1. β-Si3N4 (space group P6_3/m), Ag_Si, q = 0, S = 3/2, approximate Cs symmetry: PBEsol on HSE06 geometries sum of Ag atomic spin populations 0.68 electrons, sum of N atomic spin populations 2.21 electrons, sum of Si atomic spin populations 0.12 electrons